Simulation summary

clean α-Al2O3(1-102) surface, ordered monolayer of the phosphonic acid C10H6F17O3P (R-PO(OH)2 → RPO3H* + H*, R = 1H,1H,2H,2H-perfluorodecyl, H* on a surface anion), 2.74 molecules per nm², 2 per cell by rev-vdW-DF2 (remark: not checked against measurements; protons moved, so the layer isn't quite the equation's product) → reaction energy per molecule relative to the uncoated surface and gas-phase molecules (negative = favorable) -4.63 eV, monolayer formation energy per unit area from the uncoated surface and the gas (negative if favourable) -12.7 eV/nm²
bare (110)-oriented tantalum surface, ordered monolayer of the phosphonic acid C6H7O3P (R-PO(OH)2 → RPO3* + H2, R = phenyl), 5.21 molecules per nm², 2 per cell by r²SCAN+rVV10 on rev-vdW-DF2 geometries (remark: not checked against measurements) → reaction energy per molecule relative to the uncoated surface and gas-phase molecules (negative = favorable) -4.34 eV, work function of the bare surface 5.02 eV
clean wurtzite ZnO(10-10), ordered monolayer of the phosphonic acid C10H6F17O3P (R-PO(OH)2 → RPO3H* + H*, R = 1H,1H,2H,2H-perfluorodecyl, H* on a surface anion), 2.39 molecules per nm², 2 per cell by optB88-vdW on rev-vdW-DF2 geometries (remark: not checked against measurements) → reaction energy per molecule relative to the uncoated surface and gas-phase molecules (negative = favorable) -4.50 eV